Crystal, Case, Functional, Remark, "Mean ICOHP of the intact Pd–Pd back bonds before modification, for surface Pd bonded to 1 H of the added atoms [eV]", Final-state average ICOHP of the unbroken back bonds to Pd of surface Pd atoms having 1 added H neighbours [eV]
initially clean Pd(111) after adsorption of 7.6 H atoms per nm², 0.79 nm^2 surface supercell, r2SCAN+rVV10, from a provisional projection; its electronic state is in doubt; r2SCAN+rVV10's magnetism here may be an artefact, -0.91, -0.85